Computed values

RhCoCuNi (space group Pmm2) by DFT-r2SCAN => net moment 0.96 μB/atom
CuNiTe₂ (space group P-3m1) by DFT-PBE => volume 19.7 Å³/atom
AlB2-type HfB₂, carbon-on-boron substitution, substituted fraction x = 1/16 by DFT-PBEsol => substitution energy 2.08 eV
Zn₃SiO₅ (space group P4/nmm) by SevenNet-l3i5 (machine-learned potential) => energy of formation -1.80 eV/atom
Ti₃Ag(111) slab (space group Pm-3m), 9.3 Å thick film by DFT-r2SCAN => calculated band gap 0.00 eV
KCd₁₃ (space group Fm-3c), aluminum-on-cadmium substitution (12-fold site), substituted fraction x = 1/26 by RPBE (remark: doubtful: it includes the strain energy of another functional's geometry) => substitution energy 0.05 eV
TiVSi₄(001) slab (space group P2/c), 8.7 Å thick film by MS2 => work function 4.74 eV
TiTaAl₄ (space group Amm2), tungsten-on-tantalum substitution, substituted fraction x = 1/6 by DFT-PBE => lattice constant a 3.991 Å, lattice constant b 3.924 Å, lattice constant c 12.24 Å, mean distance from the doped site to its 12 nearest neighbours 2.833 Å, change in volume per atom -0.553 %
VTaNbC₃ (space group Imm2) by PET-OMat-S (machine-learned potential) (remark: without LO-TO splitting) => top optical phonon 678 cm-1
Hf₃Zr₂S₁₀ (space group C2/m), 2D slab, 2-layer-thick film by DFT (LDA) => electron affinity 5.53 eV
GeSi₉ (space group R3m), phosphorus-on-silicon substitution (site 9 of 9), substituted fraction x = 1/36 by DFT-PBE (remark: doubtful: it includes the strain energy of another functional's geometry) => substitution energy 0.22 eV
TiSi(100) slab (space group Cmmm), 10.8 Å thick film by DFT-PBEsol => work function 3.90 eV